| Crystal | Case | Functional | Mean in-plane Young's modulus of the sheet [N/m] |
|---|---|---|---|
| PbPTe3 | 2D sheet | BLYP | 13.92 |
| Bi2S3 | sheet | DFT (r2SCAN) | 72.90 |
| InGaS2 | sheet | DFT-PBE | 61.77 |
| ZnGa2Se4 | sheet | PBE+D3 | 85.65 |
| molybdenum ditelluride (MoTe2) | 2D sheet | Stillinger-Weber (force field) | 80.39 |
| TiSeTe | 2D sheet | PET-OMAD-S (machine-learned potential) | 34.05 |
| MgH2O2 | 2D sheet | DFT-PBEsol | 66.15 |
| ZrNBr | sheet | DFT-PBE | 129.8 |
| TlGaSSe | sheet | CHGNet 0.3.0 (machine-learned potential) | 31.60 |
| indium(III) chloride (InCl3) | 2D sheet | MACE-MPA-0 (machine-learned potential) | 15.90 |
| ordered InSe0.5S0.5 | 2D sheet | PET-OMAD-S (machine-learned potential) | 47.91 |
| bismuth(III) selenide (Bi2Se3) | 2D sheet | DFT-PBEsol | 61.94 |
| WTe2 | sheet | DFT-PBEsol | 96.84 |
| PbPSe3 | sheet | BLYP | 17.24 |
| tin(II) chloride (SnCl2) | 2D sheet | DFT-PBEsol | 15.76 |
| PbCl2 | sheet | PET-OMAD-S (machine-learned potential) | 14.09 |